Simulation summary

Within B3LYP-D4/C-PCM with 12 explicit outer waters, aqueous [MnCl2(OH)(H2O)2]⁻ (trigonal bipyramidal, sextet) is found to have a mean distance from manganese to the coordinated chlorine atoms of 2.471 Å, an average Mn–O(hydroxide) bond length of 2.055 Å, an average Mn–O$_w$ bond distance of 2.282 Å, a H-bond count with outer waters (solute as donor) of 5 and a n$_{HB}$ accepted from outer-shell waters of 9.